DFT results

ordered KMg0.5Cd0.5P (Ibam) | r²SCAN+rVV10 | computed Kane energy parameter of the lowest vertical band-to-band transition 2.50 eV | computed optical absorption edge minus bandgap 0.14 eV
RbNaBaH4 (I4mm) | DFT-r2SCAN | magnetic moment per atom 0.00 μ_B/atom
LaPt5 (P6/mmm) | phonons alone in r²SCAN, at 300 K | electron MFP at 300 K from r²SCAN 5.3 nm
Rb2AgRhI6 (Fm-3m) | r²SCAN+rVV10 | magnetic moment per atom 0.00 μ_B/atom
YbMg(CO3)2 (R-3) | DFT-r2SCAN | average volume per atom 10.7 Å³/atom
KCu2TaS4 (Ama2) | r²SCAN+rVV10 | average volume per atom 22.9 Å³/atom
CsEuCl3 (Pm-3m) | r²SCAN+rVV10 | maximum local moment m_max 6.84 μ_B | saturation magnetic polarisation J_s 0.47 T | lowest energy among non-FM spin configurations, referenced to FM 1 meV per magnetic atom
RaW3P3 (P63/m) | DFT-r2SCAN | mass density 9.17 g cm⁻³ | energy relative to competing phases 98 meV per atom | atomization energy per atom 5.52 eV atom⁻¹ | density of states at the Fermi energy 0.70 per eV per atom
CsBaI3 (Pnma) | r²SCAN+rVV10 | average volume per atom 47.6 Å³/atom
Ca2Sn (P63/mmc) | r²SCAN+rVV10, for the best-conducting or the mean polarisation | threshold energy for interband transitions to give ε″ = 1 (most conductive or averaged polarisation) 0.58 eV
YTc2Si2 (I4/mmm) | DFT-r2SCAN (remark: the magnetic order is undecided) | maximum local moment m_max 0.18 μ_B | saturation magnetic polarisation J_s 0.06 T | magnitude of the spin polarization at the Fermi level 23 % | lowest energy among non-FM spin configurations, referenced to FM 2 meV per magnetic atom
Zr3Nb2Ge3B (Cmc21) | DFT-r2SCAN | computed band gap 0.00 eV
Ba2ZnTeO6 (Fm-3m) | r²SCAN+rVV10, averaged at 300 K | ⟨m_h*⟩ 2.17 m_e
Sr(OH)Cl (P63mc) | DFT-r2SCAN | computed band gap 5.71 eV
Ca4Al4Si4H3 (P3m1) | DFT-r2SCAN | maximum local moment m_max 0.06 μ_B | saturation magnetic polarisation J_s 0.04 T | magnitude of the spin polarization at the Fermi level 1 %
Li2AlGe (Fm-3m) | DFT-r2SCAN | average volume per atom 15.1 Å³/atom